{"formula": "tetragonal Cs8N22O2", "sg": "No. 101", "case": "(101)-oriented surface", "xc": "DFT (r2SCAN)", "surface energy [J/m2]": 0.16}
{"formula": "orthorhombic TaSn8Ti2GaO16", "sg": "No. 21", "case": "(100)-oriented surface", "xc": "r2SCAN+U", "surface energy [J/m2]": 0.28}
{"formula": "tetragonal Rh2KSb2", "sg": "No. 129", "xc": "r2SCAN+rVV10", "remark": "the magnetic order is undecided", "largest atomic moment [μB]": 0.20, "magnetisation [T]": 0.02, "size of the spin polarisation at Fermi level [%]": 6, "lead of parallel spins over the best other order [meV per magnetic atom]": 0.0}
{"formula": "monoclinic VCuTl2Se4", "sg": "No. 15", "xc": "r2SCAN+rVV10", "volume [Å³/atom]": 26.0}
{"formula": "Ta4PtZn2", "sg": "P6/mmm", "case": "(10-11) surface", "xc": "DFT (r2SCAN)", "surface energy [J/m2]": 2.50}
{"formula": "tetragonal PtCs2Br2Cl4", "sg": "No. 139", "xc": "HSEsol", "formation energy [eV/atom]": -1.35}
{"formula": "tetragonal Hf3AsN3", "sg": "No. 136", "xc": "DFT (r2SCAN)", "calculated band gap [eV]": 0.00}
{"formula": "rhombohedral Bi16Cu4Ni14Mg5Li6", "sg": "No. 166", "case": "(0001)-oriented surface", "xc": "RPBE", "remark": "relaxed again to a volume 9% larger than its try's", "adsorption energy of CO by RPBE [eV]": -1.31}
{"formula": "InAlO3", "sg": "R3m", "case": "(01-15) surface", "xc": "DFT (r2SCAN)", "surface energy [J/m2]": 1.11}
{"formula": "orthorhombic Ga2O3", "sg": "No. 62", "xc": "r2SCAN+rVV10", "formation energy [eV/atom]": -2.15, "experiment": "Ga2O3 (C2/m): formation enthalpy = -1080 kJ/mol, or -2.24 eV/atom (298 K)"}
{"formula": "tetragonal CrMg3N4", "sg": "No. 121", "case": "substitutional Li on the Mg site", "xc": "r2SCAN+rVV10, against HSE06's band edges", "defect's acceptor level, above the valence-band top [eV]": 0.60, "defect's deepest level, from the nearer band edge [eV]": 0.60, "defect's classical barrier to capture [eV]": 1.44}
{"formula": "monoclinic TcBi31As16S31Cl", "sg": "No. 6", "xc": "r2SCAN+rVV10", "largest atomic moment [μB]": 2.11, "magnetisation [T]": 0.00, "lead of parallel spins over the best other order [meV per magnetic atom]": -4}
{"formula": "orthorhombic Ag2SrGeS4", "sg": "No. 23", "xc": "DFT (r2SCAN)", "formation energy [eV/atom]": -0.89}
{"formula": "tetragonal RhNiCeAs2", "sg": "No. 129", "xc": "DFT (r2SCAN)", "net magnetic moment [μB/atom]": 0.05}
{"formula": "Re3CoB3", "sg": "Cmcm", "case": "(130) surface, no spin", "xc": "DFT (r2SCAN)", "surface energy [J/m2]": 1.91}
{"formula": "monoclinic Al15RuCo15B", "sg": "No. 8", "xc": "DFT (r2SCAN)", "largest atomic moment [μB]": 0.79, "size of the spin polarisation at Fermi level [%]": 11}